At the LDA level, Cu2HgSiS2Se2 [Fmm2] shows a theoretical largest eigenvalue gap in the neighborhood of the Fermi level of 0.463 eV and a theoretical occupied-unoccupied gap of 0.463 eV.
According to SevenNet-0+D3(BJ) (machine-learned potential), TiSnPtS6 [R3] (remark: doubtful: it relaxed to a cell whose proportions differ from the given one's by over 8%) has a polycrystalline shear modulus in the Voigt-Reuss-Hill approximation of 13.09 GPa, a Hill-averaged Young's modulus of 35.68 GPa, a single-crystal elastic constant C11 of 103.4 GPa, a single-crystal elastic constant C12 of 42.96 GPa, a single-crystal elastic constant C13 of 25.39 GPa and a single-crystal elastic constant C33 of 43.13 GPa.
According to r2SCAN+D3(BJ)-ATM, a Sr-on-Y substitution (Sr_{Y}) (8-fold site) in Y3TaO7 [Cmcm] (1 in 12) (remark: doubtful: it includes the strain energy of another functional's geometry) has a substitutional energy of 4.0 eV.
According to BEEF-vdW, Pt5Ag [Cmmm] has a mean density of states in a window of roughly ±0.2 eV centred on E_F of 1.121 states/eV per atom.
According to r2SCAN+SOC, a neutral Te antisite on the Se site (Te_{Se}) (site 2 of 3) in TaWSe3Te [Imm2] (24-atom cell, from the pure elements) (remark: doubtful: it includes the strain energy of another functional's geometry) has a formation energy of 0.8 eV.
According to PBEsol+D3(BJ), the Na2TlPO4 (100) surface [I-42m] (11.2 Å film) has a theoretical minimum direct band gap of 2.474 eV.
At the r2SCAN level, the VSiSb (100) surface [P4/nmm] (5.3 Å film) shows a WF of 4.4 eV.
At the r2SCAN+D3(BJ) level, the Mg3PtGa3Ge2 (10-10) surface [P-62m] (17.5 Å film) shows a mean density of states in a window of roughly ±0.2 eV centred on E_F of 0.240 states/eV per atom.
According to LDA, a Sb-on-Sn substitution (Sb_{Sn}) in SnZrCl6 [R-3] (1 in 4) (remark: doubtful) has a cell spin magnetic moment of 0.003 Bohr magnetons and a largest on-site spin moment of 0.000 Bohr magnetons.
At the HSE06 level, the ScAuCuGa (110) surface [F-43m] (8.9 Å film) shows a theoretical E_g of 0.0 eV.
At the MACE-MPA-0 (machine-learned potential) level, MgY2S3 [I4/mmm] shows a mean atomic volume of 20 Å³/atom.
According to HSE06, the Cs5CuBi2 (11-20) surface [R-3m] (16.1 Å film) has a surface energy σ of 0.2 J m⁻².
According to PBEsol, a neutral Ag vacancy in AgMnInTe3 [P1] (36-atom cell, from the pure elements) has a formation energy of 0.6 eV.
According to MACE-MPA-0 (machine-learned potential), a neutral Ta vacancy in KTaO3 [Cmmm] (40-atom cell, from the pure elements) has a formation energy of 13.4 eV.
At the SevenNet-0 (machine-learned potential) level, PdPt5AlIn [Immm] shows an incompressibility of 208 GPa.
At the HISS level, a sheet of Pd2Te2SeS [P3m1] (3 layers) (remark: doubtful) shows a WF of 6.5 eV.
At the PBEsol level, ordered Cd0.125Zn0.875S0.75Se0.25 [P3m1] shows a theoretical largest eigenvalue gap in the neighborhood of the Fermi level of 1.335 eV and a theoretical occupied-unoccupied gap of 1.335 eV.
At the r2SCAN+rVV10 level, BaMnAl3 [Pm-3m] shows a theoretical E_g of 0.0 eV.
According to HSE06, MgScIrNi [F-43m] has a theoretical E_g of 0.0 eV.
At the PBEsol level, TiPd6Ni [P4/mmm] shows a cell length a of 5.415 angstrom and a cell parameter along the c axis of 3.830 angstrom.
According to r2SCAN+D3(BJ)-ATM, the YHOS (010) surface [P21/m] (3.9 Å film) has a theoretical E_g of 3.4 eV.
At the PBEsol level, AgCuCdSnSe4 [C2] shows a cell length a of 8.401 angstrom, a lattice parameter b of 11.60 angstrom, a cell parameter along the c axis of 5.942 angstrom, a mass per unit volume of 5.824 g/cm3, a nearest-neighbor distance averaged over all atoms of 2.469 angstrom and an average distance from Sn to its 4 nearest neighbors of 2.587 angstrom.
According to r2SCAN, the Y2Cr2CSi2 (100) surface [C2/m] (12.8 Å film) (remark: doubtful) has a surface energy σ of 1.8 J m⁻².
At the PBEsol level, Mg2Ge2SeS2Te3 [Cm] shows a mean atomic volume of 26 Å³/atom.